[r²SCAN+rVV10 with HSE06 band edges] Pm-3n Nb3Pt(111) on Fm-3m Mg2Sn(111) (remark: this method failed a lab check: a barrier's change between two metals on one substrate): electron Schottky barrier = 0.08 eV, hole Schottky barrier = -0.03 eV